1. Ba3AlAs3 (#64), +1.5% equibiaxial strain in (001): DFT-PBEsol hole effective mass (harmonic mean over directions) 0.956 m_e, strain energy per atom 3.633 meV per atom, average in-plane stress (tensile positive) 1.194 GPa